Calculations on a C atom (bonded to 4 Si at 1.81 to 1.90 Å; 2.6 Å from the defect's centre; 4.0 Å into the 4H-SiC from the interface at the Si face (0001) of 4H-SiC) at interstitial H (charge +1; 2.0 Å into the 4H-SiC from the interface at the Si face (0001) of 4H-SiC) in a stack of nitrided SiO2 film on the polar 4H-SiC surfaces with PBEsol ΔSCF on HSE06 geometries (remark: atoms' shifts narrowly missed their lab check; one small model of the interface) yield a core-level C 1s binding-energy shift (relative to the mean line inside the 4H-SiC without the defect) of 0.44 eV, an initial-state part of the C 1s shift (relative to the mean line inside the 4H-SiC without the defect) of 0.46 eV and a final-state (screening) part of the C 1s shift (relative to the mean line inside the 4H-SiC without the defect) of -0.02 eV.

With HSE06 ΔSCF on r2SCAN+rVV10 geometries, we obtain for a C atom (in C4H10O2Sb; bonded to 2 H, O and C; C-O 1.44 Å, C-C 1.51 Å) of the adsorbed product of the step O-H* + Sb(OEt)3 → O-Sb(OEt)2* + EtOH on α-cristobalite SiO2(101) slab with single (Q3) silanols at a coverage of 4.9 nm⁻² (coverage 0.61 per nm²) (remark: not checked against measurements; the product may have lower forms; less sure, as electrons probably drifted into a level that the hole pulls down) a core-level C 1s binding-energy shift (relative to C bonded to 2 H, O and C in gaseous Sb(OEt)3) of 0.18 eV.

With HSE06 ΔSCF on r2SCAN+rVV10 geometries, we obtain for a C atom (in C9H17N2Zr; bonded to H, 2 C and Zr; one of 5 alike) of the adsorbed product of the step O-H* + ZrCp(NMe2)3 → O-Zr(C5H5)(NMe2)2* + HNMe2 on (0001) face of wurtzite-structure ZnO after hydroxylation, carrying 5.6 OH bridges per nm² (coverage 0.92 per nm²) (remark: not checked against measurements; the slab has an unscreened polarization field; the product may have lower forms) a core-level C 1s binding-energy shift (relative to C bonded to H, 2 C and Zr in gaseous ZrCp(NMe2)3) of -2.19 eV.

With HSE06 ΔSCF on r2SCAN+rVV10 geometries, we obtain for a C atom (bonded to 3 H and C) of intact adsorbed EtSH on adsorbate-free 4H-SiC(11-20) surface (coverage 0.93 per nm²) (remark: not checked against measurements; at best metastable, as a reacted form is lower) a core-level C 1s binding-energy shift (relative to C bonded to 3 H and C in gaseous EtSH) of -0.21 eV.

With HSE06 ΔSCF on r2SCAN+rVV10 geometries, we obtain for a C atom (bonded to H, 2 C and Ru; one of 7 alike) of intact adsorbed Ru(EtCp)2 on bare monoclinic HfO2(-111) (coverage 0.76 per nm²) (remark: not checked against measurements) a core-level C 1s binding-energy shift (relative to C bonded to H, 2 C and Ru in gaseous Ru(EtCp)2, a mean over 7 such atoms) of 0.18 eV.

With HSE06 ΔSCF on r2SCAN+rVV10 geometries, we obtain for a C atom (in C2H7GaNO; bonded to 3 H and N; one of 2 alike) of the adsorbed product of the step O-Ga(NMe2)2* + H2O → O-Ga(NMe2)(OH)* + HNMe2 (earlier: Ga(NMe2)3 monomer binds at O-H and loses NMe2 as HNMe2) on non-crystalline InGaZnO4 carrying 6.9 OH per nm² of surface (coverage 0.86 per nm²) (remark: not checked against measurements; one small patch, and a learned potential made the glass; the surface is metastable, as it has a lower form; the product may have lower forms) a core-level C 1s binding-energy shift (relative to C bonded to 3 H and N in gaseous Ga(NMe2)3) of -0.08 eV.

Calculations on a C atom (bonded to 3 H and N; one of 8 alike) of intact adsorbed Hf(NMe2)4 on ZrO2(-111) (monoclinic, hydroxylated, bridging OH at 4.5 nm⁻²) (coverage 0.75 per nm²) with HSE06 ΔSCF on r2SCAN+rVV10 geometries (remark: not checked against measurements; a bond of the surface opens) yield a core-level C 1s binding-energy shift (relative to C bonded to 3 H and N in gaseous Hf(NMe2)4, a mean over 8 such atoms) of -1.07 eV.

Calculations on a C atom (bonded to 3 H and C; one of 6 alike) of intact adsorbed 2,2,6,6-tetramethyl-3,5-heptanedione (enol) on non-crystalline Al2O3 carrying 7.2 OH per nm² of surface (coverage 0.45 per nm²) with r2SCAN ΔSCF on r2SCAN+rVV10 geometries (remark: not checked against measurements; one small patch, and a learned potential made the glass; the surface is metastable, as it has a lower form) yield a core-level C 1s binding-energy shift (relative to C bonded to 3 H and C in gaseous Hthd, a mean over 6 such atoms) of -0.29 eV, an initial-state part of the C 1s shift (relative to C bonded to 3 H and C in gaseous Hthd, a mean over 6 such atoms) of 0.50 eV and a final-state (screening) part of the C 1s shift (relative to C bonded to 3 H and C in gaseous Hthd, a mean over 6 such atoms) of -0.79 eV.

With r2SCAN ΔSCF on r2SCAN+rVV10 geometries, we obtain for a C atom (in C9H21O3Ti; bonded to 3 H and C; one of 6 alike) of the adsorbed product of the step O-H* + Ti(OiPr)4 → O-Ti(OiPr)3* + iPrOH on hydroxylated (010) surface of β-Ga2O3 with OH densities of 5.8 nm⁻² (terminal) and 5.8 nm⁻² (bridging) (coverage 0.73 per nm²) (remark: not checked against measurements; the product may have lower forms) a core-level C 1s binding-energy shift (relative to C bonded to 3 H and C in gaseous Ti(OiPr)4) of -0.30 eV, an initial-state part of the C 1s shift (relative to C bonded to 3 H and C in gaseous Ti(OiPr)4) of 0.68 eV and a final-state (screening) part of the C 1s shift (relative to C bonded to 3 H and C in gaseous Ti(OiPr)4) of -0.98 eV.

Calculations on a C atom (in C6H6N; bonded to H and 2 C, and to Si of the surface) of reacted aniline (split into C6H6N (on Si) and H (on N)) on bare β-Si3N4(10-10) (coverage 0.76 per nm²) with r2SCAN ΔSCF on r2SCAN+rVV10 geometries (remark: not checked against measurements; other products may be lower; less sure, as electrons probably drifted into a level that the hole pulls down) yield a core-level C 1s binding-energy shift (relative to C bonded to H and 2 C in gaseous aniline, C-C 1.39 to 1.40 Å) of 1.60 eV and a final-state (screening) part of the C 1s shift (relative to C bonded to H and 2 C in gaseous aniline, C-C 1.39 to 1.40 Å) of -1.17 eV.

With RPBE ΔSCF on r2SCAN+rVV10 geometries, we obtain for a C atom (in C2H5; bonded to 2 H and C, and to 2 Cu of the surface) of the adsorbed product of the step ZnEt2 → ZnEt* + Et* on clean Cu(110) surface (coverage 0.93 per nm²) (remark: not checked against measurements; the product may have lower forms) a core-level C 1s binding-energy shift (relative to C bonded to 3 H and C in gaseous ZnEt2, after adding the adsorbate-free surface's work function) of -2.54 eV.

Calculations on a C atom (in C9H17N2Zr; bonded to H, 2 C and Zr; one of 5 alike) of the adsorbed product of the step N-H* + ZrCp(NMe2)3 → N-Zr(C5H5)(NMe2)2* + HNMe2 on AlN(10-10), with one NH2 on each top Al and one H on each top N (coverage 1.08 per nm²) with PBEsol ΔSCF on r2SCAN+rVV10 geometries (remark: not checked against measurements; the product may have lower forms) yield a core-level C 1s binding-energy shift (relative to C bonded to H, 2 C and Zr in gaseous ZrCp(NMe2)3) of -1.40 eV.

With PBEsol ΔSCF on r2SCAN+rVV10 geometries, we obtain for a C atom (bonded to 3 H and N; one of 6 alike) of intact adsorbed ZrCp(NMe2)3 on bare Ru(0001) (coverage 0.99 per nm²) (remark: not checked against measurements; partly dissociated, with a bond stretched by over 18%) a core-level C 1s binding-energy shift (relative to C bonded to 3 H and N in gaseous ZrCp(NMe2)3, after adding the adsorbate-free surface's work function) of -0.05 eV.

With r2SCAN ΔSCF on r2SCAN+rVV10 geometries, we obtain for a C atom (in C9H21O3Ti; bonded to H, O and 2 C; one of 3 alike) of reacted Ti(OiPr)4 (split into C9H21O3Ti (on Mo and O) and C3H7O (on Mo)) on Mo(110)-(2×1) with 0.5 ML of O in threefold hollow sites (coverage 0.55 per nm²) (remark: not checked against measurements; other products may be lower) a core-level C 1s binding-energy shift (relative to C bonded to H, O and 2 C in gaseous Ti(OiPr)4, after adding the adsorbate-free surface's work function) of -0.58 eV, an initial-state part of the C 1s shift (relative to C bonded to H, O and 2 C in gaseous Ti(OiPr)4, after adding the adsorbate-free surface's work function) of 1.27 eV and a final-state (screening) part of the C 1s shift (relative to C bonded to H, O and 2 C in gaseous Ti(OiPr)4, after adding the adsorbate-free surface's work function) of -1.85 eV.

With r2SCAN ΔSCF on r2SCAN+rVV10 geometries, we obtain for a C atom (bonded to 3 H and N; one of 8 alike) of intact adsorbed Hf(NMe2)4 on pristine p(2×2)-reconstructed Ge(100) with buckled dimers (coverage 0.78 per nm²) (remark: not checked against measurements) a core-level C 1s binding-energy shift (relative to C bonded to 3 H and N in gaseous Hf(NMe2)4, a mean over 8 such atoms) of 0.01 eV, an initial-state part of the C 1s shift (relative to C bonded to 3 H and N in gaseous Hf(NMe2)4, a mean over 8 such atoms) of 1.33 eV and a final-state (screening) part of the C 1s shift (relative to C bonded to 3 H and N in gaseous Hf(NMe2)4, a mean over 8 such atoms) of -1.32 eV.

Calculations on a C atom (bonded to 3 H and C; one of 2 alike) of intact adsorbed SiH3(NEt2) on bare NiSi(010), in the setting Pnma, whose b is the shortest axis (coverage 0.89 per nm²) with PBEsol ΔSCF on r2SCAN+rVV10 geometries (remark: not checked against measurements; the thin slab distorts; the surface is metastable, as it has a lower form) yield a core-level C 1s binding-energy shift (relative to C bonded to 3 H and C in gaseous SiH3(NEt2), after adding the adsorbate-free surface's work function) of -0.71 eV.

Calculations on a C atom (bonded to H and 2 C, and to Rh of the surface; one of 6 alike) of intact adsorbed CoCp2 on clean Rh(111) surface (coverage 1.01 per nm²) with PBEsol ΔSCF on r2SCAN+rVV10 geometries (remark: not checked against measurements; partly dissociated, with a bond stretched by over 18%; includes a rearrangement of the slab) yield a core-level C 1s binding-energy shift (relative to C bonded to 4 H in gaseous CH4, after adding the adsorbate-free surface's work function) of -1.24 eV.

Calculations on a C atom (bonded to H and 3 F) of intact adsorbed CHF3 on clean anatase TiO2(101) (coverage 0.86 per nm²) with r2SCAN ΔSCF on r2SCAN+rVV10 geometries (remark: not checked against measurements) yield a core-level C 1s binding-energy shift (relative to C bonded to H and 3 F in gaseous CHF3) of -1.28 eV, an initial-state part of the C 1s shift (relative to C bonded to H and 3 F in gaseous CHF3) of 0.22 eV and a final-state (screening) part of the C 1s shift (relative to C bonded to H and 3 F in gaseous CHF3) of -1.50 eV.

Calculations on a C atom (bonded to 3 H and N; one of 8 alike) of intact adsorbed Sn(NMe2)4 on clean MgO(100) (coverage 0.71 per nm²) with r2SCAN ΔSCF on r2SCAN+rVV10 geometries (remark: not checked against measurements) yield a core-level C 1s binding-energy shift (relative to C bonded to 3 H and N in gaseous Sn(NMe2)4) of -0.78 eV, an initial-state part of the C 1s shift (relative to C bonded to 3 H and N in gaseous Sn(NMe2)4) of 0.16 eV and a final-state (screening) part of the C 1s shift (relative to C bonded to 3 H and N in gaseous Sn(NMe2)4) of -0.94 eV.

With PBEsol ΔSCF on r2SCAN+rVV10 geometries, we obtain for a C atom (bonded to 3 F and C; one of 2 alike) of intact adsorbed hexafluoroacetylacetone (enol) on bare Si(100), with buckled dimers (p(2×2)) (coverage 0.85 per nm²) (remark: not checked against measurements; less sure, as electrons probably drifted into a level that the hole pulls down) a core-level C 1s binding-energy shift (relative to C bonded to 3 F and C in gaseous Hhfac, a mean over 2 such atoms) of -1.76 eV.

Calculations on a C atom (bonded to H, C and Co, and to Ir of the surface) of intact adsorbed dicobalt hexacarbonyl tert-butylacetylene on clean Ir(111) surface (coverage 0.63 per nm²) with RPBE ΔSCF on r2SCAN+rVV10 geometries (remark: not checked against measurements; partly dissociated, with a bond stretched by over 18%; at best metastable, as a reacted form is lower) yield a core-level C 1s binding-energy shift (relative to C bonded to H, C and 2 Co in gaseous CCTBA, after adding the adsorbate-free surface's work function) of -1.25 eV.

Calculations on a C atom (bonded to 3 H and N; one of 8 alike) of intact adsorbed Hf(NMe2)4 on clean Al(111) surface (coverage 0.91 per nm²) with PBEsol ΔSCF on r2SCAN+rVV10 geometries (remark: not checked against measurements; the hole is probably overscreened in this small cell) yield a core-level C 1s binding-energy shift (relative to C bonded to 3 H and N in gaseous Hf(NMe2)4, a mean over 8 such atoms, after adding the adsorbate-free surface's work function) of -1.04 eV.

Calculations on a C atom (in C6H17HfN2O; bonded to 3 H and N; one of 2 alike) of the adsorbed product of the step O-Hf(NEtMe)3* + H2O → O-Hf(NEtMe)2(OH)* + HNEtMe (earlier: Hf(NEtMe)4 binds at O-H and loses NEtMe as HNEtMe) on non-crystalline Ta2O5 carrying 4.7 OH per nm² of surface (coverage 0.79 per nm²) with r2SCAN ΔSCF on r2SCAN+rVV10 geometries (remark: not checked against measurements; one small patch, and a learned potential made the glass; the surface is metastable, as it has a lower form; the product may have lower forms) yield a core-level C 1s binding-energy shift (relative to C bonded to 3 H and N in gaseous Hf(NEtMe)4, a mean over 4 such atoms) of -0.74 eV, an initial-state part of the C 1s shift (relative to C bonded to 3 H and N in gaseous Hf(NEtMe)4, a mean over 4 such atoms) of -0.06 eV and a final-state (screening) part of the C 1s shift (relative to C bonded to 3 H and N in gaseous Hf(NEtMe)4, a mean over 4 such atoms) of -0.68 eV.

Calculations on a C atom (bonded to 2 H and 2 C; one of 2 alike) of intact adsorbed (benzene)(1,3-cyclohexadiene)ruthenium on clean RuAl(110) (coverage 1.00 per nm²) with PBEsol ΔSCF on r2SCAN+rVV10 geometries (remark: not checked against measurements; partly dissociated, with a bond stretched by over 18%; at best metastable, as a reacted form is lower) yield a core-level C 1s binding-energy shift (relative to C bonded to 2 H and 2 C in gaseous Ru(C6H6)(chd), after adding the adsorbate-free surface's work function) of -0.59 eV.